## 4H-SiC, complex formed by a chlorine-for-carbon substitution and nitrogen at an interstitial site, 4H polytype, charge -1, spin 1/2, on the hexagonal site of C, about Cs symmetry, nucleus: C with 4 Si at 1.88 to 1.89 Å, 3.54 Å from the atom with the most spin, mean of 2 alike
DFT-HSE06 results
isotropic HFCC for ¹³C: 23.3 MHz
b(¹³C) (where A∥ = a + 2b): 0.24 MHz
∫(ρ↑ − ρ↓) dV over the atom's Voronoi cell: 0.005 electrons
l = 0 projected spin population in the atom's PAW sphere: 0.003 electrons

## C [Fd-3m], Mg on C's site next to O on C's site, charge -1, spin 1/2, about Cs symmetry, nucleus: C with 4 C at 1.50 to 1.56 Å, 1.5 Å from the atom with the most spin
DFT-HSE06 results
isotropic HFCC for ¹³C: -22.5 MHz
b(¹³C) (where A∥ = a + 2b): -0.75 MHz
∫(ρ↑ − ρ↓) dV over the atom's Voronoi cell: -0.008 electrons
l = 0 projected spin population in the atom's PAW sphere: -0.004 electrons
p contribution to the site's PAW-sphere spin magnetisation: -0.017 electrons